Simulation summary

r²SCAN+rVV10 run on SnSSe-on-SnS₂ bilayer, with the SnSSe layer ordered Se-Sn-S upward, going from AbC AcB to AbC BaC stacking by sliding, stacking order: bottom → top, anions: uppercase, in-plane lattices: strained to match (remark: not checked against measurements) finished: layer–layer binding energy per unit area, AbC AcB stacked = 15.74 meV/Å^2, activation energy for interlayer sliding from AbC AcB stacking = 16.64 meV per unit cell, sliding barrier per area out of AbC AcB stacking = 1.408 meV/Å^2, activation energy for interlayer sliding from AbC BaC stacking = 15.95 meV per unit cell, ideal interlayer shear strength for sliding from AbC AcB stacking = 338 MPa
r²SCAN+rVV10 run on a bilayer of HfSSe (Se-Hf-S from the bottom) on HfSe2 sliding from AbC AcB to AbC BaC stacking, sites lettered from the bottom, anions in capitals, strained to a common lattice (remark: not checked against measurements) finished: layer–layer binding energy per unit area, AbC AcB stacked = 16.67 meV/Å^2, activation energy for interlayer sliding from AbC AcB stacking = 13.69 meV per unit cell, sliding barrier per area out of AbC AcB stacking = 1.145 meV/Å^2, activation energy for interlayer sliding from AbC BaC stacking = 12.11 meV per unit cell, ideal interlayer shear strength for sliding from AbC AcB stacking = 264 MPa
optB86b-vdW run on a parallel bilayer of WSi2N4 sliding from AbBcBbA BcCaCcB to AbBcBbA CaAbAaC stacking, sites lettered from the bottom, anions in capitals (remark: not checked against measurements; this method probably binds layers somewhat too strongly) finished: interlayer binding energy E_b = 27.27 meV/Å^2, potential energy barrier for sliding one layer over the other = 11.82 meV per unit cell, lateral sliding barrier divided by the in-plane cell area = 1.613 meV/Å^2
optB86b-vdW run on bilayer of MoSiGeN4 (N-Ge-N-Mo-N-Si-N from the bottom) on MoSi2N4 sliding from AbBcBbA BcCaCcB to AbBcBbA CaAbAaC stacking, stacking order: bottom → top, anions: uppercase, in-plane lattices: strained to match (remark: not checked against measurements; this method probably binds layers somewhat too strongly) finished: interlayer binding energy (in AbBcBbA BcCaCcB stacking) = 26.44 meV/Å², sliding barrier (out of AbBcBbA BcCaCcB stacking) = 14.60 meV per unit cell, sliding barrier per area (out of AbBcBbA BcCaCcB stacking) = 1.968 meV/Å², sliding barrier (out of AbBcBbA CaAbAaC stacking) = 9.87 meV per unit cell
r²SCAN+rVV10 run on 6-layer stack of BN in Ab Ca Ab Bc Ab Bc stacking, bottom-up stacking notation, uppercase anions (remark: not checked against measurements) finished: binding energy per interface between layers = 21.72 meV/Å^2